First-principles data

With DD-RSH-CAM with spin-orbit coupling, we obtain for SrAgSF in P4/nmm a calculated electronic band gap of 3.14 eV.

With r2SCAN, we obtain for Zr3Pb2C2 in R-3m a formation energy per atom of -0.69 eV atom⁻¹.